At the LAK level, trigonal Fe3MoAl2 (space group P3m1) (remark: doubtful: it includes the strain energy of another functional's geometry) shows an energy of mixing from Fe2Al and Mo2Al in the P-3m1 structure of 134.5 meV/atom.